{"compound": "IrAl3", "space_group": "P63/mmc", "system": "In substituting for Al (3-fold site), 1.85% In", "method": "MS-PBEl", "remark": "doubtful: the cells may differ in a second way, such as a distortion that only some of them made, so their differences needn't come from the stated change", "D(E) averaged from about 0.4 eV below to about 0.4 eV above E_F [states/eV per atom]": 0.205}
{"compound": "B20 PdAl", "system": "gold replacing palladium, 1/16 substitution", "method": "TM", "D(E) averaged from about 0.4 eV below to about 0.4 eV above E_F [states/eV per atom]": 0.220}
{"compound": "trigonal Hf5S3Se5Te2", "space_group": "P3m1", "method": "r2SCAN+rVV10", "D(E) averaged from about 0.4 eV below to about 0.4 eV above E_F [states/eV per atom]": 0.200}
{"compound": "tetragonal Hf2Ge", "space_group": "I4/mcm", "system": "magnesium replacing germanium, 1/8 substitution", "method": "LDA", "D(E) averaged from about 0.4 eV below to about 0.4 eV above E_F [states/eV per atom]": 0.591}